Computed values

compound	case	functional	remark	result
adsorbate-free β-Si3N4(0001)	O atom (bonded to C, and to Si of the surface; one of 3 alike) of intact adsorbed W(CO)6, θ = 0.67 nm⁻²	PBEsol ΔSCF on r2SCAN+rVV10 geometries	its lab check passed, but had no case like this; the surface is metastable, as it has a lower form	O 1s BE (vs. E_vac of the adsorbate-free surface, one-point calibration to experiment) 537.22 eV
hydroxylated monoclinic HfO2(-111) surface (2.3 terminal OH/nm², 2.3 bridging OH/nm²)	surface O atom (bonded to Hf, and to Zr of the adsorbate; accepting an H bond from O; level with the adsorbate-free surface's top heavy atom) beside the adsorbed product of the step O-H* + ZrCp(NMe2)3 → O-Zr(C5H5)(NMe2)2* + HNMe2, θ = 0.76 nm⁻²	HSE06 ΔSCF on r2SCAN+rVV10 geometries	its lab check passed, but had no case like this; the product may have lower forms	O 1s BE (vs. E_vac of the adsorbate-free surface, one-point calibration to experiment) 534.69 eV; O 1s binding energy shift relative to the substrate peak -0.50 eV